Simulation summary

Q: What does MACE-MPA-0 (machine-learned potential) give for As2 Ce1 Rh2 (P4/nmm, No. 129)?
A: The volume per atom is 18.3 Å3/atom.